First-principles data

1. AuPb2 in I4/mcm, r2SCAN structure: HSE06 mean Fermi velocity 11.2 ×10⁵ m/s
2. CsCl-type YAg, cell and coordinates from the r²SCAN meta-GGA: r²SCAN with spin–orbit coupling + Boltzmann transport with a constant mean free path (remark: not checked against measurements) transverse orbital magnetoresistance Δρ/ρ (averaged over three axes, with field times mean free path at 100 T nm) 0.50 %, transverse orbital magnetoresistance Δρ/ρ (averaged over three axes, with field times mean free path at 1000 T nm) 19 %, longitudinal orbital magnetoresistance Δρ/ρ (averaged over three axes, with field times mean free path at 100 T nm) 0.14 %, longitudinal orbital magnetoresistance Δρ/ρ (averaged over three axes, with field times mean free path at 1000 T nm) 3.3 %
3. step MoCl5* + H* → MoCl4* + HCl* on Mo3Si(110) with Si termination: r²SCAN+rVV10//rev-vdW-DF2 (remark: this method puts whole depositions too far uphill) reaction energy (each species adsorbed separately) 0.68 eV
4. wurtzite GaN with Sr on 8.33% of the cation sites and Sn on 8.33% of the cation sites, stress-free, one quasi-random Ga40Sr4Sn4N48 cell, uniform polarization reversal through the layered hexagonal structure: r²SCAN (remark: the same calculation in r2SCAN+rVV10 missed its lab check; real films switch at far lower fields) intrinsic coercive field from the path's steepest slope (forward) 38.4 MV/cm, intrinsic coercive field from the path's steepest slope (backward) 35.8 MV/cm
5. free pair of neutral oxygen and strontium atoms, for the lowest-energy unrestricted determinant found: scalar-relativistic CCSD(T) (remark: unlike r2SCAN's) net number of unpaired spins (0.35 Å apart) 0.00, net number of unpaired spins (0.5 Å apart) 0.00
6. single Pb atom on freestanding monolayer 1H-WS2 with one W and three adjacent S atoms removed from the upper face: rev-vdW-DF2 on r²SCAN+rVV10 geometries (remark: not checked against measurements; leaving the opening costs more) barrier to pass through the sheet from where it lands (from above) 1.65 eV, barrier to pass through the sheet from where it lands (from below) 1.82 eV
7. gas-phase PI3 fragmenting into PI2 and atomic iodine: PBE0-D3(BJ)//ωB97X-D3(BJ) (remark: not checked against measurements) bond dissociation energy at 0 K 1.89 eV
8. stack of α-In2Se3-type Ga2Se3 (fourfold side down), α-In2Se3-type Ga2Se3 (fourfold side up) and α-In2Se3-type Ga2Se3 (fourfold side down) (bottom to top) in AbBcA BaCcB CaAbC stacking, stacking listed bottom to top, anions in uppercase: optB86b-vdW (remark: not checked against measurements) mean electrostatic potential at layer 2's atoms minus layer 1's (from the bottom) 52.9 mV, mean electrostatic potential at layer 3's atoms minus layer 2's (from the bottom) -33.5 mV